Calculations on melt-quenched amorphous Ge₀.₂Te₀.₅₈S₀.₂₂ with r²SCAN+rVV10 (remark: a learned potential made the glass; this method failed its lab check; its conductivities tend to be low) yield a Allen-Feldman thermal conductivity at 300 K of 0.127 W/(m K) and a thermal diffusivity at 300 K of 0.107 mm²/s.

Calculations on melt-quenched amorphous B₀.₅₅C₀.₄₅ (mass density 1.719 g cm⁻³) with r²SCAN+rVV10 (remark: a learned potential made the glass; this method failed its lab check; its conductivities tend to be low) yield a Allen-Feldman thermal conductivity at 300 K of 1.32 W/(m K) and a thermal diffusivity at 300 K of 0.742 mm²/s.

Calculations on melt-quenched amorphous Si–N–H (50 at.% Si, 17 at.% N and 33 at.% H, mass density 1.855 g cm⁻³) with r²SCAN+rVV10 (remark: a learned potential made the glass; this method failed its lab check; its conductivities tend to be low) yield a Allen-Feldman thermal conductivity at 300 K of 0.467 W/(m K) and a thermal diffusivity at 300 K of 0.291 mm²/s.

Calculations on melt-quenched amorphous O₀.₇₁₄₃Ta₀.₂₈₅₇ with r²SCAN+rVV10 (remark: a learned potential made the glass; this method failed its lab check; its conductivities tend to be low) yield a Allen-Feldman thermal conductivity at 300 K of 0.685 W/(m K) and a thermal diffusivity at 300 K of 0.309 mm²/s.

With r²SCAN+rVV10, we obtain for melt-quenched amorphous Ti₀.₇₆La₀.₂₄O₁.₈₈ (remark: a learned potential made the glass; this method failed its lab check; its conductivities tend to be low) a Allen-Feldman thermal conductivity at 300 K of 0.952 W/(m K) and a thermal diffusivity at 300 K of 0.384 mm²/s.

With r²SCAN+rVV10, we obtain for melt-quenched amorphous Ge₀.₃₁Sb₀.₁₆Se₀.₅₃ (remark: a learned potential made the glass; this method failed its lab check; its conductivities tend to be low) a Allen-Feldman thermal conductivity at 300 K of 0.182 W/(m K) and a thermal diffusivity at 300 K of 0.130 mm²/s.

With r²SCAN+rVV10, we obtain for melt-quenched amorphous SiO₂–Li₂O (66.8 mol% SiO₂, 33.2 mol% Li₂O) (remark: a learned potential made the glass; this method failed its lab check; its conductivities tend to be low) a Allen-Feldman thermal conductivity at 300 K of 1.06 W/(m K) and a thermal diffusivity at 300 K of 0.472 mm²/s.

Calculations on melt-quenched amorphous SiSrOxNy (Si:Sr = 87:13, O:N = 33:67) with r²SCAN+rVV10 (remark: a learned potential made the glass; this method failed its lab check; its conductivities tend to be low) yield a Allen-Feldman thermal conductivity at 300 K of 0.984 W/(m K) and a thermal diffusivity at 300 K of 0.507 mm²/s.